{"formula": "RbAuC2", "sg": "P4/mmm", "case": "neutral Cu interstitial defect, 32-atom cell, from the pure elements", "xc": "hybrid DFT (HSE06)", "remark": "doubtful: it includes the strain energy of another functional's geometry", "formation energy E_f [eV]": 1.68}
{"formula": "ordered Cs1.5Rb0.5CuP", "sg": "Pm", "case": "neutral Rb vacancy, 32-atom cell, from the pure elements", "xc": "r²SCAN+D4", "formation energy E_f [eV]": 0.87}
{"formula": "TaW3S2Se6", "sg": "P-6m2", "case": "neutral S-on-Se antisite (site 2 of 3), 48-atom cell, from the pure elements", "xc": "HSE06+D3(BJ)", "remark": "doubtful: it includes the strain energy of another functional's geometry", "formation energy E_f [eV]": -0.44}
{"formula": "Mg4AgIn5", "sg": "P4/mmm", "case": "neutral In vacancy (site 3 of 3), 40-atom cell, from the pure elements", "xc": "WC", "remark": "doubtful: it includes the strain energy of another functional's geometry", "formation energy E_f [eV]": 1.06}
{"formula": "Fe8Co", "sg": "I4/mmm", "case": "neutral Co-on-Fe antisite (next to 2 Co and 6 Fe), 27-atom cell, Fe-rich", "xc": "DFT-PBEsol", "formation energy E_f [eV]": 0.07}
{"formula": "Nb4AuSiC2", "sg": "P-6m2", "case": "neutral C vacancy, 32-atom cell, from the pure elements", "xc": "r²SCAN+SOC", "formation energy E_f [eV]": 2.56}
{"formula": "ordered WVS3.5Se0.5", "sg": "P3m1", "case": "neutral vanadium vacancy (next to 6 S), 36-atom cell, from the pure elements", "xc": "HSE06+D3(BJ)", "remark": "doubtful: it includes the strain energy of another functional's geometry", "formation energy E_f [eV]": 6.59}
{"formula": "Ir3Al4", "sg": "R-3m", "case": "neutral Al antisite on the Ir site (11-fold site), 28-atom cell, Al-rich", "xc": "TPSS", "remark": "doubtful: it includes the strain energy of another functional's geometry", "formation energy E_f [eV]": -0.82}
{"formula": "MgCd3Se4", "sg": "P3m1", "case": "neutral Cd vacancy (site 2 of 3), 32-atom cell, from the pure elements", "xc": "PET-OMat-S (machine-learned potential)", "formation energy E_f [eV]": 3.14}
{"formula": "MgBeZn2Te4", "sg": "P3m1", "case": "neutral Zn vacancy (site 2 of 2), 32-atom cell, from the pure elements", "xc": "PET-OMAD-S (machine-learned potential)", "formation energy E_f [eV]": 2.01}
{"formula": "Cd6S2SeTe3", "sg": "P3m1", "case": "neutral S vacancy (site 2 of 2), 36-atom cell, from the pure elements", "xc": "r²SCAN+D3(BJ)", "formation energy E_f [eV]": 3.13}
{"formula": "Y8PtSe3S4", "sg": "R-3m", "case": "neutral B interstitial defect, 32-atom cell, from the pure elements", "xc": "optB88-vdW", "remark": "doubtful: it includes the strain energy of another functional's geometry", "formation energy E_f [eV]": 2.54}